Formula & System & Method & Remark & Adsorption energy of the intact molecule, negative when bound [eV] \\
\hline
amorphous HfO2 with 6.7 OH per nm² & (cyclopentadienyl)indium adsorbed, 1.19 nm² cell & r2SCAN+rVV10 & not checked against measurements; one patch of a glass that a learned potential made & -0.86 \\